Task: estimate the r²SCAN+U result for orthorhombic Cu$_{2}$La$_{2}$O$_{5}$ (space group Pna2$_{1}$) (remark: the magnetic order is undecided).
Answer: magnetic moment 0.2 μB per atom

Task: estimate the DFT-r2SCAN result for triclinic Bi$_{2}$CaO$_{4}$ (space group P$\bar{1}$).
Answer: magnetic moment 0.0 μB per atom

Q: What does r²SCAN+rVV10 give for Ba2CuBi (space group Fm-3m)?
A: The magnetic moment is 0.0 μB per atom.

Task: estimate the DFT-r2SCAN result for NiMn5N5 (space group C2/m).
Answer: magnetic moment 0.3 μB per atom

Task: estimate the r²SCAN+rVV10 result for CaGa2Si2As2 (space group P-3m1).
Answer: magnetic moment 0.0 μB per atom

Q: What does DFT-r2SCAN give for rhombohedral YSm$_{5}$N$_{4}$ (space group R$\bar{3}$m) (remark: 4f moments left out; the magnetic order is undecided)?
A: The magnetic moment is 0.0 μB per atom.

Q: What does DFT-r2SCAN give for orthorhombic InY$_{2}$N (space group Cmcm) (remark: the magnetic order is undecided)?
A: The magnetic moment is 0.2 μB per atom.

Task: estimate the optB86b-vdW result for trigonal Pb$_{2}$As (space group P$\bar{3}$m1).
Answer: magnetic moment 0.0 μB per atom